First-principles data

Q: What does r²SCAN+D3(BJ) give for triclinic C₃H₆N₈ in P-1, triclinic (under biaxial strain of +2% in the (001) plane, other dimensions fixed)?
A: The E_strain is 1.020 meV per atom and the ⟨σ_∥⟩ (tension positive) is 0.904 GPa.